Calculated properties

| compound | system | theory | remark | result |
|---|---|---|---|---|
| the reaction CHC* → CH* + C* on Ru(0001) precovered with 3.9 O per nm² | 1.02 nm² cell | r2SCAN+rVV10//rev-vdW-DF2 | the same calculation in rev-vdW-DF2 missed its lab check on clean surfaces' barriers | transition-state energy relative to the adsorbed reactant 1.30 eV; reverse barrier height, Eb,rev, from products at infinite separation on the surface 1.02 eV; transition-state energy relative to that on the clean surface, both referenced to the gas phase 0.97 eV |
| the reaction SiHCH3* → SiCH3* + H* on Mo(110) | - | optB88-vdW//rev-vdW-DF2 | the same calculation in rev-vdW-DF2 missed its lab check; the saddle is mainly another motion than the bond's breaking | transition-state energy relative to the adsorbed reactant 0.24 eV |